## free-standing (010) slab of nonpolar orthorhombic (Pbcn) ZrO2 with 6 cation layers, indices in the a, b, c = 5.0, 5.6, 5.2 Å setting, adsorbate-free
PBEsol on r2SCAN+rVV10 geometries results
remark: not checked against measurements; the Pbcn crystal isn't quite a minimum; it may have no barrier to the lower form; only metastable
specific surface energy (mean of both faces): 2.40 J/m2
E − E(bulk monoclinic P21/c): 811.4 meV per cation